First-principles data

compound & symmetry & theory & remark & energy of mixing from Au4GeSb3 and Ag4GeSb3 in the Pm-3m structure [meV/atom] \\
\hline
Ag3AuGeSb3 & P4/mmm & DFT-PBEsol & doubtful: the cell and its end members may not have kept one structure & 2.750 \\